Calculated properties

At the r²SCAN level, the (001) surface of YB2C2 in P4/mbm (ending in Y over B2C2) shows an electron work function of 3.69 eV.

At the r²SCAN level, half-Heusler NiScSb(100) (terminated by half a plane of Ni, with ScSb beneath) shows a surface formation energy of 1.55 J m-2.

At the r2SCAN+rVV10 level, SnTiO3(100) in P21/m (Sn-terminated, with O beneath) shows an energy of the lowest unoccupied surface state below the CBM of 0.11 eV and an isotropic part of the surface stress tensor (positive for tension) of 0.0 N/m.

According to r²SCAN, the (101) surface of Co2Pt3 in I4/mmm (ending in Co over Pt) has an isotropic part of the surface stress tensor (positive for tension) of 1.4 N/m.

According to r²SCAN, a randomly mixed alloy of GaN0.036As0.964 in F-43m has a mean atomic volume of 22.2 Å^3/atom.

At the r2SCAN with HSE06 band edges level, the F_O defect in TiSc2CaO6 in R3 (9b lattice site, (x, y, z) = (0.08, 0.71, 0.28), growth limit where this defect forms most easily) (remark: further charges may be stable) shows a defect formation energy of the +1 charge state for E_F at the valence band edge of -3.64 eV and a defect formation energy of the 0 charge state for E_F at the valence band edge of 0.44 eV.

According to HSE06 on a learned potential's paths, antimony hopping between interstitial positions in ZnBa2Sb2 in Ibam (path: the easiest) has an activation barrier for hopping of 0.48 eV.

At the DD-RSH-CAM level, the Hf_W defect in 2H-tungsten(IV) sulfide in P63/mmc shows a (-/0) charge transition level above the VBM of 0.33 eV, a (-/0) charge transition level below the CBM of 1.29 eV, a (2-/-) charge transition level above the VBM of 0.90 eV and a (2-/-) charge transition level below the CBM of 0.71 eV.

At the HSE level, interstitial H in wurtzite GaN in P63mc (remark: shallow levels aren't counted) shows a highest stable charge state of 1 e and a lowest stable charge state of -1 e.

At the r2SCAN+rVV10 level, a randomly mixed alloy of Ti0.367Hf0.633S3 in P21/m shows a mean atomic volume of 19.8 Å^3/atom.

According to HSE, the V_Na defect in Na3Bi (trisodium bismuthide) in P-3c1 (Wyckoff site 12g, x = 0.02, y = 0.35, z = 0.42) has a (-/0) charge transition level above the VBM of 0.07 eV and a (-/0) charge transition level below the CBM of 0.16 eV.

According to r²SCAN, a randomly mixed alloy of ScGa0.767Si0.233 in Cmcm has a mean atomic volume of 19.5 Å^3/atom.

At the r²SCAN level, Sn2Ag2YLa(0001) in P3m1 (terminated by half a plane of La, with Ag beneath) shows an electron work function of 2.01 eV.

At the r2SCAN with HSE06 band edges level, F on O's site in Y2OS2 in P21/c (in the growth that favours it most) (remark: further charges may be stable) shows a defect formation energy of the +1 charge state for E_F at the valence band edge of -2.25 eV.

According to r2SCAN+U, Mo2MgO5(001) in Cmcm (O-terminated, with Mo beneath) has an out-of-plane displacement of outer oxygen atoms (positive away from the slab centre) of -0.32 Å.

According to r2SCAN with HSE06 band edges, the S_B defect in Sr3B2S6 in C2/c has a PL FWHM (300 K, electron capture, initial charge 0) of 0.50 eV.

According to r2SCAN with HSE06 band edges, the H_i defect in zinc-blende beryllium selenide in F-43m (in the growth regime where the defect forms most readily) has an E_form (E_F at midgap) of 2.72 eV.

At the r2SCAN with HSE06 band edges level, the O_i defect in okayamalite (Ca2SiB2O7) (in the growth regime where the defect forms most readily) shows an E_form (E_F at midgap) of 1.06 eV.

According to r2SCAN+rVV10 with HSE06 band edges, the V_S defect in InBiTeS2 in P21/m (2e site (0.9, 0.25, 0.57)) (remark: further charges may be stable) has a (0/2+) charge transition level above the VBM of 1.15 eV and a (0/2+) charge transition level below the CBM of 0.46 eV.

At the r²SCAN level, a dilute La solute in D022 TiAl3 in I4/mmm (remark: it replaces Ti; with a chemical potential of -1.72 eV for the replaced atom) shows an E_sol relative to the pure solute element of 1.18 eV.

At the r²SCAN level, a small electron polaron in Mo2RuSe4 in P-1 (remark: no self-trapped carrier was found) shows a polaron stabilization energy of 0.00 eV.

At the HSE level, the W_Ta defect in monoclinic lanthanum orthotantalate shows a (0/+) charge transition level above the VBM of 3.74 eV, a (0/+) charge transition level below the CBM of 1.29 eV, a (-/0) charge transition level above the VBM of 4.06 eV, a (-/0) charge transition level below the CBM of 0.96 eV, a (2-/-) charge transition level above the VBM of 4.76 eV and a (2-/-) charge transition level below the CBM of 0.27 eV.

According to HSE, a randomly mixed alloy of ScTa0.1Nb0.9O4 in P2/c has a computed bandgap of 5.16 eV.

At the r2SCAN with HSE06 band edges level, the Si_N defect in CuCaN in P42/mmc (remark: further charges may be stable) shows a zero-phonon line energy E_ZPL for capture of a hole by the defect with charge -1 of 1.09 eV, a d_FC (hole capture, initial charge state -1) of 0.15 eV, a photoluminescence peak energy for radiative recombination of a valence-band hole with the defect in charge state -1 of 0.94 eV and a luminescence band width at room temperature for capture of a hole by the defect with charge -1 of 0.21 eV.